- HfTi3Si8 (Amm2), -2% biaxial strain in the (100) plane: r²SCAN+rVV10 density of states within about 0.4 eV of the Fermi level 0.238 states/eV per atom
- orthorhombic HfZr2NbO8 (Pmm2, No. 25), -1.5% uniaxial deformation along [100]: SCAN (remark: doubtful) density of states within about 0.4 eV of the Fermi level 0.257 states/eV per atom
- monoclinic WPtSe4 (P2/m, No. 10): optB88-vdW theoretical band gap 0.0 eV
- In3Ga5Se8, 2D slab, -2% equibiaxial in-plane strain: DFT-PBE (remark: doubtful) ionization potential 5.9 eV